r2SCAN+rVV10 gives SiSn (space group R-3m) (remark: doubtful) a density of states within about 0.4 eV of the Fermi level of 0.192 states/eV per atom. PBE gives a neutral vacancy on the tungsten sublattice (VW) in trigonal ordered W$_{0.5}$Mo$_{0.5}$N (space group P3m1, no. 156) (36 atoms per supercell) a density of states within about 0.4 eV of the Fermi level of 0.612 states/eV per atom. PBEsol gives germanium-site indium (InGe) (4-fold site) in monoclinic Al$_4$ZrBaGe$_4$ (space group P2/m, no. 10) (doped with 12.5% indium) a density of states within about 0.4 eV of the Fermi level of 0.389 states/eV per atom. PBEsol predicts that zirconium-site lead (PbZr) in rhombohedral ordered Hf$_{0.5}$Zr$_{0.5}$N (space group R$\bar{3}$m, no. 166) (1 out of 7) has a density of states within about 0.4 eV of the Fermi level of 0.290 states/eV per atom. PBE gives orthorhombic ordered Hf$_{0.5}$Ti$_{0.5}$Si$_{0.5}$Ge$_{0.5}$ (space group Pmmm, no. 47) a density of states within about 0.4 eV of the Fermi level of 0.585 states/eV per atom and an energy of mixing from Ti2SiGe and Hf2SiGe in the Pmmm structure of 30.22 meV/atom. LDA predicts that platinum-site lead (PbPt) in tetragonal NiPtSi$_2$ (space group P4mm, no. 99) (doped with 12.5% lead) has a density of states within about 0.4 eV of the Fermi level of 0.399 states/eV per atom. PBE predicts that a neutral copper-on-tantalum antisite defect (CuTa) in rhombohedral CuTa (space group R$\bar{3}$m, no. 166) (32 atoms per supercell) has a density of states within about 0.4 eV of the Fermi level of 0.725 states/eV per atom. LDA gives rhombohedral SnCdP$_2$ (space group R3m, no. 160) a density of states within about 0.4 eV of the Fermi level of 0.168 states/eV per atom. PBEsol predicts that nitrogen-site boron (BN) (next to 3 Hf and 3 Zr) in rhombohedral ordered Hf$_{0.4}$Zr$_{0.4}$Ti$_{0.2}$N (space group R$\bar{3}$m, no. 166) (doped with 20% boron) has a density of states within about 0.4 eV of the Fermi level of 0.405 states/eV per atom. r2SCAN gives a substitutional gallium atom (GaSn) in alpha-Sn (1 out of 32) (remark: doubtful) a density of states within about 0.4 eV of the Fermi level of 0.140 states/eV per atom. optB88-vdW predicts that BaSrNb2O6 (space group Fm-3m) has a density of states within about 0.4 eV of the Fermi level of 0.245 states/eV per atom. PBEsol gives carbon-site phosphorus (PC) (next to 3 Ta and 3 Ti) in trigonal NbTaTiC$_3$ (space group P3m1, no. 156) (doped with 3.7% phosphorus) a density of states within about 0.4 eV of the Fermi level of 0.316 states/eV per atom. PBEsol gives a neutral vacancy on the aluminum sublattice (VAl) (site 1 of 3) in orthorhombic ordered Ta$_{0.5}$Nb$_{0.5}$Al$_3$ (space group Cmmm, no. 65) (32 atoms per supercell) a density of states within about 0.4 eV of the Fermi level of 0.298 states/eV per atom. RPBE gives hexagonal Zr$_2$Hf$_2$CN$_3$ (space group P$\bar{6}$m2, no. 187) a density of states within about 0.4 eV of the Fermi level of 0.260 states/eV per atom. PBEsol predicts that carbon-site nitrogen (NC) (next to 1 Hf and 3 Mo) in hexagonal Hf$_2$MoC$_3$ (space group P6$_3$mc, no. 186) (doped with 16.7% nitrogen) (remark: doubtful: the average over energy may be far from the value at the Fermi level itself, and can even change the other way) has a density of states within about 0.4 eV of the Fermi level of 0.640 states/eV per atom. RPBE gives PtRuPd2Ni2Si3 (space group Amm2) a density of states within about 0.4 eV of the Fermi level of 0.460 states/eV per atom.